| formula | symmetry | system | theory | remark | specific surface energy [J/m^2] |
|---|---|---|---|---|---|
| (100)-oriented rocksalt scandium monoarsenide surface | - | - | DFT (PBEsol) | - | 0.79 |
| (111̄)-oriented ScIn₂₈Ga₃O₄₈ surface | P1̄, #2 | - | r2SCAN meta-GGA | - | 1.00 |
| (12̄2)-oriented CsBa₃Ga₅Se₁₀Cl₂ surface | P1, #1 | - | r2SCAN+rVV10 | perhaps lowered by a distortion | 0.52 |
| (001)-oriented MnNi₂ surface | P4/mmm, #123 | - | r2SCAN meta-GGA | - | 2.46 |
| (101̄0)-oriented Sc₃GeN₂ surface | P6₃/mmc, #194 | - | r2SCAN+rVV10 | - | 1.62 |
| (010)-oriented Y₄CuTe₃ surface | Cmmm, #65 | - | r2SCAN meta-GGA | - | 0.57 |
| Ti4Ta2Nb5 | P-1 | (023) surface | r2SCAN meta-GGA | - | 2.09 |
| Hf2CoP | P21/m | (012) surface, no spin | r2SCAN meta-GGA | - | 1.76 |
| Y2Ni15Cu2 | R-3m | (11-23) surface | r2SCAN meta-GGA | - | 2.10 |
| (110)-oriented Y₃CdO surface | Pm3̄m, #221 | - | r2SCAN+rVV10 | - | 1.55 |
| (001)-oriented MgRh₃ surface | Imm2, #44 | - | r2SCAN meta-GGA | - | 2.13 |
| Hf2ReOs | Fm-3m | (311) surface | r2SCAN meta-GGA | - | 2.76 |
| Sr2Cr3As2O2 | I4/mmm | (107) surface | r2SCAN+rVV10 | perhaps lowered by a distortion | 1.35 |
| (111)-oriented LaAuO₃ surface | C2/m, #12 | - | r2SCAN meta-GGA | - | 0.62 |
| (011)-oriented KHo₂CuSe₄ surface | Cmcm, #63 | - | r2SCAN+rVV10 | - | 0.70 |
| K3BP2 | C2/c | (22-1) surface | r2SCAN meta-GGA | - | 0.28 |